{"compound": "PtRu4Sc5", "space_group": "P4/mmm", "method": "HSE06", "calculated VBM–CBM gap [eV]": 0.00}
{"compound": "ordered Cd0.25Zn0.75O", "space_group": "I-42m", "method": "HSE06", "volume per atom [Å³/atom]": 12.9}
{"compound": "Ca2CdI6", "space_group": "P-31m", "system": "neutral Ca self-interstitial, 27-atom host supercell", "method": "HSE06+D3(BJ)", "remark": "doubtful", "calculated widest gap in the density of states around EF [eV]": 2.660, "total spin moment ms of the cell [Bohr magnetons]": 2, "maximum atom-resolved spin moment [Bohr magnetons]": 0.299}
{"compound": "Bi2O2Se", "space_group": "I4/mmm", "system": "Ag atom occupying a Bi lattice site, 1 out of 10", "method": "r²SCAN+D4", "energy of substitution [eV]": 2.54}
{"compound": "EuRu2As2", "system": "(101) film, about 8 Å thick", "method": "PBEsol", "net magnetic moment μ [μB per atom]": 1.37}
{"compound": "Ga4AlIn5P4Sb6", "space_group": "Cm", "method": "PET-OMat-S (machine-learned potential)", "E_form [eV atom⁻¹]": -0.17}
{"compound": "Ru3Sn7", "space_group": "Im-3m", "system": "Cd substituting for Ru, 1 in 12", "method": "MS1", "remark": "doubtful: it includes the strain energy of another functional's geometry", "energy of substitution [eV]": 1.00}
{"compound": "InGa2AlAs4", "space_group": "Pmm2", "system": "Cd substituting for In, 1 in 4", "method": "HSE06", "calculated widest gap in the density of states around EF [eV]": 0.817, "calculated highest occupied to lowest unoccupied eigenvalue gap [eV]": 0.000}
{"compound": "InMgZr2", "space_group": "P4/mmm", "system": "Zn atom occupying an In lattice site, 1 out of 8", "method": "LDA", "remark": "doubtful: it includes the strain energy of another functional's geometry", "energy of substitution [eV]": 0.65}
{"compound": "Ag3Co3Cu", "space_group": "R3m", "method": "EAM (force field)", "bulk modulus [GPa]": 144}
{"compound": "MoSSe3Ta", "space_group": "P3m1", "system": "neutral Ta self-interstitial, 48-atom host supercell", "method": "r²SCAN+D3(BJ)", "largest displacement of a host atom [angstrom]": 0.160}
{"compound": "O2Si", "system": "(10-11) film, thickness ≈ 14 Å", "method": "N12", "ionization potential [eV]": 6.84}
{"compound": "Ag8Au3 (100)", "space_group": "C2/m", "system": "slab thickness = 13.1 Å", "method": "r²SCAN+SOC", "work function φ [eV]": 4.32}
{"compound": "Ga4Nb2Ti", "space_group": "I4/mmm", "system": "vanadium atom occupying a Ti lattice site, 1 out of 4", "method": "r2SCAN", "energy of substitution [eV]": 1.15}
{"compound": "Cu5NiPtW", "space_group": "I4mm", "method": "MACE-MPA-0 (machine-learned potential)", "E_form [eV atom⁻¹]": 0.15}
{"compound": "CaO (0001)", "space_group": "P63/mmc", "system": "slab thickness = 9.5 Å", "method": "MACE-MPA-0 (machine-learned potential)", "E_surf [J/m²]": 0.54, "observed": "CaO (Fm-3m): mean surface energy 1.31 J/m² (heat of solution)"}
{"compound": "Sr2Ni4AlGe3", "space_group": "P-4m2", "system": "neutral Ge vacancy (4-fold site), 30-atom cell, from the pure elements", "method": "r2SCAN", "E_form [eV]": 2.70}
{"compound": "Ni3In7", "space_group": "Im-3m", "system": "Pb substituting for In (4-fold site), 1 in 28", "method": "HSE06", "electronic density of states near the Fermi level (within about 0.4 eV) [states/eV per atom]": 0.203}
{"compound": "CsCl-type RuSi", "system": "Pb atom occupying a Si lattice site, 1 out of 16", "method": "LDA", "electronic density of states near the Fermi level (within about 0.4 eV) [states/eV per atom]": 0.207}
{"compound": "Co4Ni2Ru", "space_group": "I4mm", "system": "neutral Co vacancy (next to 4 Co, 4 Ni and 4 Ru), relative to the pure elements, supercell of 35 atoms", "method": "r2SCAN", "E_form [eV]": 1.69}
{"compound": "ordered Mg0.25Cd0.25Zn0.5Te", "space_group": "Amm2", "system": "Hg atom occupying a Zn lattice site, 1 out of 8", "method": "HSE06", "calculated widest gap in the density of states around EF [eV]": 1.883, "calculated highest occupied to lowest unoccupied eigenvalue gap [eV]": 1.883}
{"compound": "Hg3S2Se (010)", "space_group": "Cc", "system": "slab thickness = 12.7 Å", "method": "HISS", "calculated Eg (direct) [eV]": 1.415}
{"compound": "AsIn4N2P", "space_group": "P1", "method": "HSE06", "electronic density of states near the Fermi level (within about 0.4 eV) [states/eV per atom]": 0.092}
{"compound": "Au4Cu4Ge", "space_group": "I4/mmm", "system": "Cd atom occupying an Au lattice site, 1 out of 12", "method": "r²SCAN+rVV10+SOC", "remark": "doubtful: it includes the strain energy of another functional's geometry", "energy of substitution [eV]": -0.03}
{"compound": "ordered Sn0.2Si0.8", "space_group": "Imma", "system": "neutral Si self-interstitial, 50-atom host supercell", "method": "r2SCAN", "largest displacement of a host atom [angstrom]": 0.098}
{"compound": "OSe2VY", "space_group": "C2/m", "method": "r2SCAN", "electronic density of states near the Fermi level (within about 0.4 eV) [states/eV per atom]": 0.235, "spin polarization near the Fermi level [%]": 90.19, "maximum atom-resolved spin moment [Bohr magnetons]": 1.945}
{"compound": "Pt2Ni2Cu2Al9", "space_group": "P-3m1", "system": "neutral Ni vacancy, 45-atom cell", "method": "PBEsol", "electronic density of states near the Fermi level (within about 0.4 eV) [states/eV per atom]": 0.235}
{"compound": "SrAuSn2", "space_group": "Cmcm", "system": "(001) surface, 9.3 Å film", "method": "r2SCAN", "E_surf [J/m²]": 0.59}
{"compound": "Zr4NbCN4", "space_group": "Cm", "system": "neutral C interstitial, 30-atom cell", "method": "r²SCAN+SOC", "remark": "doubtful: the cells may differ in a second way, such as a distortion that only some of them made, so their differences needn't come from the stated change", "electronic density of states near the Fermi level (within about 0.4 eV) [states/eV per atom]": 0.288}
{"compound": "ordered Hf0.375Zr0.5Ti0.125N", "space_group": "Cm", "system": "neutral Zr vacancy (site 3 of 4), 48-atom host supercell", "method": "PBEsol", "electronic density of states near the Fermi level (within about 0.4 eV) [states/eV per atom]": 0.304}
{"compound": "IrPt3", "space_group": "Pm-3m", "system": "Rh atom occupying an Ir lattice site, 1 out of 8", "method": "r2SCAN", "electronic density of states near the Fermi level (within about 0.4 eV) [states/eV per atom]": 1.370}
{"compound": "FeRuSi (100)", "space_group": "Cmcm", "system": "slab thickness = 7.6 Å", "method": "rVV10+SOC", "work function φ [eV]": 5.26}